Calculated properties

clean Mo(110) surface, surface Mo atom (bonded to H and 10 Mo; level with the adsorbate-free surface's top heavy atom; one of 2 alike) beside reacted SiH2(NEt2)2 (split into C8H21N2Si (on Mo) and H (on Mo)), surface coverage 0.65 nm⁻² by PBEsol ΔSCF on r2SCAN+rVV10 geometries (remark: its lab check passed, but had no case like this; other products may be lower) -> Mo 3d5/2 core-level binding energy (CLBE, Fermi-level reference, aligned to one measured peak) 227.66 eV, Mo 3d5/2 chemical shift referenced to the substrate's own Mo 3d5/2 line -0.24 eV
pristine C54 TiSi2(001), Mo atom (in Cl2MoO; bonded to O and 2 Cl, and to 2 Si and 2 Ti of the surface) of reacted MoOCl4 (split into Cl2Mo (on Si and Ti), O (on Si and Ti) and 2 × Cl (on Ti)), surface coverage 0.64 nm⁻² by r2SCAN ΔSCF on r2SCAN+rVV10 geometries (remark: its lab check passed, but had no case like this; the thin slab distorts; the surface is metastable, as it has a lower form; its calibration, in a metal, may not carry over; other products may be lower; less sure for a transition metal in a compound) -> Mo 3d5/2 core-level binding energy (CLBE, Fermi-level reference, aligned to one measured peak) 227.66 eV
fluorinated m-HfO2(-111) slab with 18.3 F atoms per nm² of surface, Mo atom (bonded to 6 F) of intact adsorbed MoF6, surface coverage 0.76 nm⁻² by r2SCAN ΔSCF on r2SCAN+rVV10 geometries (remark: its lab check passed, but had no case like this; the surface is metastable, as it has a lower form; its calibration, in a metal, may not carry over; a bond of the surface opens; less sure, as electrons probably drifted into a level that the hole pulls down; functionals disagree widely; less sure for a transition metal in a compound) -> binding energy E_b of the molybdenum 3d5/2 level with respect to the vacuum level of the surface without adsorbates (calibrated to one measured line) 242.51 eV
clean, distorted cubic TaN(100) surface, Mo atom (bonded to O and 4 Cl, and to N and Ta of the surface) of intact adsorbed MoOCl4, surface coverage 0.65 nm⁻² by PBEsol ΔSCF on r2SCAN+rVV10 geometries (remark: its lab check passed, but had no case like this; the thin slab distorts; the surface is metastable, as it has a lower form; partly dissociated, with a bond stretched by over 18%; the slab is probably too thin, so it may be 0.4 eV off; its calibration, in a metal, may not carry over; at best metastable, as a reacted form is lower; less sure for a transition metal in a compound) -> Mo 3d5/2 core-level binding energy (CLBE, Fermi-level reference, aligned to one measured peak) 228.38 eV